Computed values

compound & symmetry & system & functional & remark & result \\
\hline
InGa$_3$N$_4$ & Pmm2, no. 25 & neutral vacancy on the Ga sublattice (V$_{Ga}$) (site 1 of 2), 32-atom cell & DFT (PBEsol) & - & net magnetic moment of the simulation cell (spin only) 3 μB; largest atomic spin magnetic moment 0.479 μB \\
K$_2$AcLaS$_4$ & P2/m, no. 10 & Ba substituting for La (Ba$_{La}$), 1 in 4 & hybrid DFT (HSE06) & doubtful & net magnetic moment of the simulation cell (spin only) 1 μB \\
Fr$_3$TeSe & P3, no. 143 & neutral vacancy on the Te sublattice (V$_{Te}$) (site 2 of 2), 30-atom cell & DFT (PBEsol) & doubtful: the moment doesn't fit the electron count, so bands are partly filled on this k-mesh & net magnetic moment of the simulation cell (spin only) 0.750 μB; largest atomic spin magnetic moment 0.014 μB \\
K$_3$F$_2$Br & Immm, no. 71 & Te substituting for Br (Te$_{Br}$), 1 in 5 & SOGGA & - & net magnetic moment of the simulation cell (spin only) 1 μB \\
Cu2HgSnTe4 & I-42m & Fe substituting for Cu, 1 in 8 & r2SCAN+rVV10 & doubtful: the moment doesn't fit the electron count, so bands are partly filled on this k-mesh & net magnetic moment of the simulation cell (spin only) 3.332 μB; largest atomic spin magnetic moment 3.108 μB \\
Mg$_3$Cd$_3$S$_2$Se$_4$ & P3m1, no. 156 & Sb substituting for Cd (Sb$_{Cd}$) (next to 3 S and 1 Se), 1 in 12 & DFT (r2SCAN) & - & net magnetic moment of the simulation cell (spin only) 1 μB; largest atomic spin magnetic moment 0.365 μB \\
InAl$_6$N$_7$ & Imm2, no. 44 & Mg substituting for Al (Mg$_{Al}$) (site 2 of 3), 16.7% Mg & DFT (LDA) & doubtful: the moment doesn't fit the electron count, so bands are partly filled on this k-mesh & net magnetic moment of the simulation cell (spin only) 0.829 μB; largest atomic spin magnetic moment 0.443 μB \\
rhombohedral perovskite potassium metaniobate & - & Ta substituting for K (Ta$_{K}$), 1 in 7 & DFT (PBEsol) & doubtful: the moment doesn't fit the electron count, so bands are partly filled on this k-mesh & net magnetic moment of the simulation cell (spin only) 1.372 μB; largest atomic spin magnetic moment 0.332 μB \\
Al3NP2 & P63mc & neutral Al vacancy (next to 4 P), 48-atom cell & PBE0 & doubtful & net magnetic moment of the simulation cell (spin only) 0.500 μB; largest atomic spin magnetic moment 0.053 μB \\
cesium tetrabromogallate (CsGaBr$_4$) & Pnma, no. 62 & neutral vacancy on the Ga sublattice (V$_{Ga}$), 24-atom cell & PBEsol+SOC & - & net magnetic moment of the simulation cell (spin only) 0.998 μB; largest atomic spin magnetic moment 0.345 μB; largest orbital moment magnitude on any atom 0.003 μB \\
Mg$_3$Cd$_3$Se$_4$Te$_2$ & P3m1, no. 156 & Bi substituting for Te (Bi$_{Te}$) (next to 4 Cd), 1 in 8 & r2SCAN+D3(BJ) & doubtful: the moment doesn't fit the electron count, so bands are partly filled on this k-mesh & net magnetic moment of the simulation cell (spin only) 0.771 μB; largest atomic spin magnetic moment 0.234 μB \\
WMoSe$_2$Te$_2$ & P-3m1, no. 164 & Nb substituting for W (Nb$_{W}$), 1 in 6 & r2SCAN+rVV10 & doubtful & net magnetic moment of the simulation cell (spin only) 0.198 μB; largest atomic spin magnetic moment 0.045 μB \\
CrPO$_5$ & Cc, no. 9 & neutral vacancy on the O sublattice (V$_{O}$) (site 1 of 5), 28-atom cell & DFT (PBEsol) & - & net magnetic moment of the simulation cell (spin only) 6 μB; largest atomic spin magnetic moment 1.922 μB \\
corundum-type In2O3 & R-3c & Na substituting for In, 1 in 16 & DFT (PBEsol) & - & net magnetic moment of the simulation cell (spin only) 2 μB; largest atomic spin magnetic moment 0.216 μB \\
magnesium dioxide (MgO$_2$) & Pa-3, no. 205 & B substituting for O (B$_{O}$), 12.5% B & mTASK & - & net magnetic moment of the simulation cell (spin only) 1 μB; largest atomic spin magnetic moment 0.331 μB \\
Cs2SrMnBr6 & P-3m1 & neutral Br interstitial, 30-atom cell & DFT (r2SCAN) & - & net magnetic moment of the simulation cell (spin only) 14 μB; largest atomic spin magnetic moment 4.560 μB \\